Simulation summary

CaZn3 (#166) by r2SCAN => maximum ρλ over the transport axes 14.6 ×10⁻¹⁶ Ω m²
KPuVBr6 (P-31c) by r2SCAN+U => occupied V 3d band center relative to the valence band maximum -0.75 eV, Br 4p electron count per atom (filled states) 5.4, occupied Br 4p band center relative to the valence band maximum -2.69 eV
AuK2 (#140) by r2SCAN => avg. Bader charge (K) 0.64 e, avg. Bader charge (Au) -1.19 e
F6SSn4 (#36) by r2SCAN+rVV10 => mean Bader atomic volume of tin 23.9 Å3, mean Bader atomic volume of sulfur 30.6 Å3, mean Bader atomic volume of fluorine 15.2 Å3